Calculated properties

* transition state of the gas-phase protolysis Cu(acac)2 + HN(CH3)2 → Cu(N(CH3)2)(acac) + Hacac, doublet path; Hacac: acetylacetone (enol), acac: acetylacetonate: ωB97X-D3(BJ) r(H–O) for the bond being formed 0.99 Å, Mayer bond index for the forming H-O bond 0.89
* *SiH2Br2 → *SiH2Br + *Br over Mo(111): harmonic transition-state theory on optB88-vdW//rev-vdW-DF2 (remark: the same calculation in rev-vdW-DF2 missed its lab check on barriers; it probably has a faster way to split; the saddle is mainly another motion than the bond's breaking; further bonds break past the saddle) log₁₀ of the forward rate constant kf (s⁻¹) at 200 °C 12.5, log₁₀ of the forward rate constant kf (s⁻¹) at 300 °C 12.5, log₁₀ of the forward rate constant kf (s⁻¹) at 400 °C 12.6, log10 of the site-normalized backward rate constant in s⁻¹ at unit coverages, 300 °C -12.4, log10 of the reactive sticking probability at 300 °C 0.0
* quartz (silicon(IV) oxide) (No. 154), N_O–Li_i pair, charge +1, spin 1/2, about C1 symmetry, nucleus: N with 2 Si at 1.72 to 1.73 Å and 1 Li at 2.00 Å, part of the defect and with the most spin: PBEsol on HSE06 geometries isotropic hyperfine parameter A_iso of ¹⁴N 18.1 MHz, nitrogen-14 anisotropic hyperfine parameter (A∥ − a)/2 35.7 MHz, ¹⁴N nuclear quadrupole coupling constant 5.15 MHz, ∫(ρ↑ − ρ↓) dV over the atom's Voronoi cell 0.785 electrons
* β-Si3N4(0001) with 6.0 NH2 and 6.0 NH per nm², reaction N-H* + As(NMe2)3 → N-As(NMe2)2* + HNMe2 (first ligand exchange), 1.50 nm² cell: RPBE//r2SCAN+rVV10 (remark: not checked against measurements) reactant adsorption energy (negative if bound) 0.50 eV, E_rxn (non-interacting reactants to non-interacting products) 0.28 eV, reaction energy from isolated reactants to adsorbed products (before desorption) 2.02 eV
* a-InGaZnO (In:Ga:Zn = 1:1:4), Zn atom (bonded to 4 O at 1.93 to 2.09 Å) (the lower in coupling of 2 such), non-defective cell, melt-quench realization 6: LAK on r2SCAN geometries (remark: such values missed their lab check; a learned potential made the glass) electric quadrupole interaction constant C_Q(⁶⁷Zn) -19.9 MHz
* an N dangling bond (backed by two Ga and one Al) with O in place of the N near the interface of Si3N4 on the polar faces of Al0.25Ga0.75N, 1.1 Å into the Al0.25Ga0.75N from interface 2, the N face, (000-1), of Al0.25Ga0.75N against Si3N4: HSE06 (remark: one site in one model; not checked against measurements) passivation reaction energy (negative if exothermic) exchanging atoms with O2 molecules and N2 molecules at a Fermi level at mid-gap of Al0.25Ga0.75N -4.21 eV
* amorphous In-Zn oxide (In:Zn = 1:1), In atom (with a share of the trapped electrons; neighbours O at 2.15, 2.28, 2.28 and 2.30 Å; nearest metal In at 2.96 Å; 5.11 Å from the defect) at interstitial H (charge -1; as a hydroxyl; nearest metals Zn at 2.6 Å, Zn at 2.6 Å, In at 2.7 Å, In at 2.7 Å and Zn at 3.0 Å): r2SCAN ΔSCF (remark: not checked against measurements; a learned potential made the glass; it may ionize in a larger cell; metals trap two of the electrons, and in HSE06 such forms are almost never as stable as charge +1; includes a lasting rearrangement of the glass; without the cell's charged background, about 0.2 eV higher per unit of positive charge) In 3d core-level shift (CLS) from the mean In binding energy in the pristine film 0.06 eV
* bixbyite yttrium sesquioxide, V_Y–H_i pair, charge -1, spin 1/2, on the Y site with 6 O at a mean 2.28 Å, about C1 symmetry, nucleus: O with 4 Y at 2.28 to 2.35 Å, 2.81 Å from the atom with the most spin: HSE06 (remark: this charge is never the stable one; the sign means little, as η is near 1) nuclear quadrupole coupling constant of ¹⁷O 1.01 MHz, quadrupole asymmetry parameter 0.90
* amorphous ternary oxide containing indium and gallium in a mole ratio of 1 to 5, O atom (bonded to 3 Ga; 3.02 Å from the defect) at interstitial H (charge -1; as H on metal; nearest metals Ga at 1.5 Å, In at 2.3 Å, Ga at 2.3 Å, Ga at 3.5 Å and Ga at 3.5 Å): HSE06 on r2SCAN geometries (remark: such values missed their lab check; a learned potential made the glass; usually not the lowest form at this charge; includes a lasting rearrangement of the glass) ¹⁷O quadrupolar coupling constant C_Q 5.42 MHz
* amorphous ternary oxide containing indium and gallium in a mole ratio of 2 to 1, O atom (bonded to 2 In and 1 Ga; 3.02 Å from the defect) at an O vacancy (charge 0; the missing O was bonded to 2 In and 2 Ga; nearest metals In at 1.7 Å, Ga at 1.7 Å, In at 2.1 Å, Ga at 2.9 Å and Ga at 3.6 Å): LAK on r2SCAN geometries (remark: such values missed their lab check; a learned potential made the glass; includes a lasting rearrangement of the glass) ¹⁷O quadrupolar coupling constant C_Q -3.65 MHz
* the reaction Ta((CH3)3CN)* → Ta* + (CH3)3CN* on Al-terminated Al3Ta(110) precovered with 17.2 Al per nm², 1.4 nm² cell: harmonic transition-state theory on optB88-vdW//rev-vdW-DF2 (remark: the same calculation in rev-vdW-DF2 missed its lab check on clean surfaces' barriers; the surface itself rearranges; the layer rearranges into a higher form than its reference, and a lower one may exist; an adsorbed state may be short-lived; the barrier may be far too high, as the path may not begin at the reactant's lowest pose; a lower path, on which other bonds change too, may exist; only an estimate, as no saddle converged) log₁₀ of the forward rate constant kf (s⁻¹) at 200 °C -14.2, log₁₀ of the forward rate constant kf (s⁻¹) at 300 °C -9.3, log₁₀ of the forward rate constant kf (s⁻¹) at 400 °C -5.8
* AbbA BccB stacking configuration of a parallel GaSe bilayer, +4% equibiaxial strain, bottom-up stacking notation, uppercase anions: LDA (remark: not checked against measurements) VBM energy with the top-side vacuum level set to zero -5.484 eV, E_CBM w.r.t. the vacuum above the top surface -4.779 eV